First-principles data

When atomic hydrogen adsorbed on iridium (111) with chlorine preadsorbed at 7.8 atoms/nm² (1.03 nm² surface supercell) is calculated with rev-vdW-DF2 (remark: this method missed its lab check on clean surfaces; the search may have missed a lower arrangement of the layer), the formation energy with H$_2$(g) as the reference state is -0.16 eV and the weakening of adsorption relative to the clean surface (positive if weaker) is 0.34 eV.